Simulation summary

crystal & space group & system & theory & work function φ [eV] \\
\hline
AuCuIn8(010) & C222 & film thickness 18.3 Å & GGA-PBE & 3.91 \\
Ta2NbC3(10-11) & P-62m & film thickness 5.0 Å & GGA-PBEsol & 4.84 \\